Simulation summary

r2SCAN meta-GGA predicts that a (100)-oriented surface of NpOs₂Si₂ [I4/mmm, no. 139] (slab thickness = 4.1 Å) (remark: doubtful) has a surface formation energy of 2.36 J/m^2.
GGA-PBEsol gives a (100)-oriented surface of CeOs₂Si₂ [I4/mmm, no. 139] (slab thickness = 6.2 Å) a surface formation energy of 2.55 J/m^2.